DFT results

r²SCAN+rVV10 predicts that a shorted capacitor of tetragonal (P4mm) PbZr0.5Ti0.5O3 (001) between Ru(0001) electrodes (11 cation planes thick, ending in PbO, ordered alloy, hcp Ru strained to fit the film, single domain, at the interface that the polarization points away from) (remark: not checked against measurements; an interface reacted) has an interfacial separation (outermost film cations to first electrode plane) of 2.65 Å, an electrode rumpling (first atomic layer) of 0.20 Å, an areal charge density σ of the nearer electrode half from Bader analysis of 2.59 e/nm², an average atoms-in-molecules (AIM) charge q(O) of the film's outermost oxygen of -1.09 e and a maximum height of the film's O atoms above its outermost cation plane of 1.28 Å.

r²SCAN+rVV10 predicts that a shorted capacitor of tetragonal (P4mm) PbZr0.5Ti0.5O3 (001) between Cr(001) electrodes (16 cation planes thick, ending in (Zr,Ti)O2 below and PbO above, ordered alloy, bcc Cr strained to fit the film, abrupt single-domain model, polarized toward the top interface, at the interface that the polarization points toward) (remark: not checked against measurements) has an interfacial separation (outermost film cations to first electrode plane) of 2.18 Å, an electrode rumpling (first atomic layer) of 0.45 Å, an areal charge density σ of the nearer electrode half from Bader analysis of 1.67 e/nm², an average atoms-in-molecules (AIM) charge q(O) of the film's outermost oxygen of -1.26 e and a maximum height of the film's O atoms above its outermost cation plane of -0.01 Å.

r²SCAN+rVV10 gives an orthorhombic (Pca2_1) Hf0.5Zr0.5O2(001) ferroelectric capacitor with O-terminated RuO2(100) electrodes at zero bias (8 cation planes thick, ordered alloy, rutile RuO2 strained to fit the film, abrupt single-domain model, polarization counted from cubic fluorite, with 1/2 H added for each outermost cation at its top interface, polarized toward the top interface, at the interface that the polarization points toward) (remark: not checked against measurements; an electrode reconstructed; the film reconstructed here) an interfacial separation (outermost film cations to first electrode plane) of 1.42 Å, an electrode rumpling (first atomic layer) of 0.35 Å, an areal charge density σ of the nearer electrode half from Bader analysis of -4.32 e/nm², an average atoms-in-molecules (AIM) charge q(H) of the film's outermost hydrogen of 0.65 e, an average atoms-in-molecules (AIM) charge q(O) of the film's outermost oxygen of -1.23 e and a maximum height of the film's H atoms above its outermost cation plane of 1.95 Å.

r²SCAN+rVV10 gives a wurtzite-phase Al0.75Y0.25N (0001) layer between two grounded Co (0001) contacts (8 cation planes thick, ordered alloy with zigzag chains of the rarer cation, hcp Co strained to fit the film, abrupt single-domain model, at the interface that the polarization points toward) (remark: not checked against measurements) an interfacial separation (outermost film cations to first electrode plane) of 2.38 Å, an electrode rumpling (first atomic layer) of 0.52 Å, an areal charge density σ of the nearer electrode half from Bader analysis of -4.33 e/nm², a mean magnetic moment in the electrode's first plane of 1.82 μB, an average atoms-in-molecules (AIM) charge q(N) of the film's outermost nitrogen of -2.25 e and a maximum height of the film's N atoms above its outermost cation plane of -0.20 Å.